{"compound": "ZnGaInO4", "space_group": "P2/m, no. 10", "system": "Vac_In–Vac_O center, Ga and Zn ordered in rows, charge -1, on the O site with 1 Zn at 1.98 Å and 3 In at 2.15 to 2.17 Å and the In site with 6 O at 2.15 to 2.21 Å, atom: O with 1 Zn at 1.88 Å and 2 In at 2.06 Å, 2.4 Å from the defect", "method": "r2SCAN ΔSCF", "remark": "such values missed their lab check", "ΔEB(O 1s) relative to the same site in the perfect lattice [eV]": -1.41, "O 1s core-level shift with respect to the site-averaged pristine bulk value [eV]": -1.65, "O 1s initial-state CLS vs. the equivalent site in defect-free bulk [eV]": -1.54, "final-state term of the O 1s CLS (referenced to the equivalent site in the defect-free bulk) [eV]": 0.13}